Computed values

[HSE06 on r2SCAN geometries] amorphous InGaZnO4 generated with a cooling rate of 3 K/ps, Ga atom (neighbours O at 1.81, 1.83 and 1.89 Å; H at 1.65 Å; nearest metal Zn at 3.04 Å; 1.65 Å from the defect) at an O vacancy holding one H (charge +1; as H on metal; the missing O was bonded to 2 In and 1 Ga; nearest metals Ga at 1.9 Å, In at 2.0 Å, In at 2.4 Å, Ga at 3.3 Å and Zn at 3.4 Å) (remark: such values missed their lab check; a learned potential made the glass): quadrupole coupling C_Q of ⁷¹Ga = -14.1 MHz, field-gradient asymmetry η = 0.53